At the HSE06 level, the (010) surface of monoclinic HfLi2K2Se4 [C2/m, no. 12] (8.0 Å slab) shows an EA of 2.35 eV. At the r2SCAN level, the (11-20) surface of trigonal Sn3SeTe2 [P-3m1, no. 164] (8.7 Å slab) shows an EA of 3.85 eV. At the PBEsol level, a (010) surface slab of Cd4MgSe5 (parent-cubic {110} orientation, with a thickness of about 9 Å) shows an EA of 4.24 eV. According to PBEsol, the (110) surface of orthorhombic Bi3LiO4At2 [Amm2, no. 38] (5.9 Å slab) (remark: doubtful: the cell isn't fully relaxed) has an EA of 3.29 eV.